Simulation summary

DFT (PBEsol) predicts that the neutral point defect Ga(Al) (next to 6 Al and 6 Ga) in GaAl2 (space group C2/m, monoclinic) (36-atom simulation cell) has a mean outward shift of the defect site's first shell of neighbours of 0.012 Å and a largest shift of a host atom of 0.017 Å.
DFT (PBEsol) gives a neutral Al-on-Ru antisite in RuCoAl2 (space group Fm-3m) (32-atom cell) a mean outward shift of the defect site's first shell of neighbours of 0.089 Å and a largest shift of a host atom of 0.089 Å.
DFT (PBE) gives a neutral Ni vacancy in B2 NiGa (space group Pm-3m) (32-atom cell) a mean outward shift of the defect site's first shell of neighbours of -0.064 Å and a largest shift of a host atom of 0.064 Å.
rVV10 predicts that the neutral point defect V(Cl) (site 1 of 3) in PaCl5 (space group C2/c, monoclinic) (36-atom simulation cell) has a mean outward shift of the defect site's first shell of neighbours of 0.310 Å and a largest shift of a host atom of 0.835 Å.
DFT (PBEsol) gives the neutral point defect V(Ag) in AgSe (space group F-43m, cubic) (32-atom simulation cell) a mean outward shift of the defect site's first shell of neighbours of -0.607 Å and a largest shift of a host atom of 0.607 Å.
DFT (PBEsol) gives a neutral Sn vacancy (site 1 of 2) in SnC (space group P63mc) (32-atom cell) a mean outward shift of the defect site's first shell of neighbours of 0.196 Å and a largest shift of a host atom of 0.211 Å.
r2SCAN+D3(BJ) predicts that a neutral In vacancy in beta-InSe (space group P63/mmc) (32-atom cell) has a mean outward shift of the defect site's first shell of neighbours of -0.737 Å and a largest shift of a host atom of 1.346 Å.
DFT (PBEsol) predicts that the neutral point defect V(S) in B1 PbS (32-atom simulation cell) has a mean outward shift of the defect site's first shell of neighbours of -0.065 Å and a largest shift of a host atom of 0.065 Å.
DFT (PBEsol) predicts that the neutral point defect V(Cu) in Sr2CuAsO6 (space group Fm-3m, cubic) (40-atom simulation cell) has a mean outward shift of the defect site's first shell of neighbours of 0.097 Å and a largest shift of a host atom of 0.097 Å.
DFT (r2SCAN) gives the neutral point defect V(Sn) in ZrTiSn2S8 (space group C2/m, monoclinic) (24-atom simulation cell) a mean outward shift of the defect site's first shell of neighbours of -0.183 Å and a largest shift of a host atom of 0.849 Å.
DFT (PBEsol) predicts that the neutral point defect V(Ga) (site 3 of 3) in InGa5P6 (space group Cm, monoclinic) (36-atom simulation cell) has a mean outward shift of the defect site's first shell of neighbours of -0.167 Å and a largest shift of a host atom of 0.312 Å.
DFT (PBEsol) gives a neutral P vacancy (site 2 of 2) in Ga2PAs (space group R3m) (32-atom cell) a mean outward shift of the defect site's first shell of neighbours of -0.099 Å and a largest shift of a host atom of 0.351 Å.
DFT (PBEsol) predicts that a neutral Hg vacancy (site 1 of 2) in CdHgTe2 (space group R3m) (32-atom cell) has a mean outward shift of the defect site's first shell of neighbours of -0.282 Å and a largest shift of a host atom of 0.374 Å.
DFT (PBEsol) gives the neutral point defect V(O) (next to 3 Ga and 1 In) in InCuGa2O4 (space group P-6m2, hexagonal) (32-atom simulation cell) a mean outward shift of the defect site's first shell of neighbours of -0.106 Å and a largest shift of a host atom of 0.520 Å.
DFT (r2SCAN) gives the neutral point defect V(Ta) in TaWSi4 (space group Cmmm, orthorhombic) (36-atom simulation cell) a mean outward shift of the defect site's first shell of neighbours of -0.077 Å and a largest shift of a host atom of 0.124 Å.
DFT (PBEsol) gives the neutral point defect Vac(V) in MnVC2 (space group P-6m2, hexagonal) (36-atom simulation cell) a mean outward shift of the defect site's first shell of neighbours of 0.054 Å and a largest shift of a host atom of 0.056 Å.